Calculated properties

Q: What does HSE06 give for ordered Cd₀.₇₅Zn₀.₂₅Te₀.₅Se₀.₅ [Pm, no. 6] (-2.25% (001) biaxial strain, out-of-plane dimension fixed)?
A: The computed VBM–CBM gap is 1.4 eV.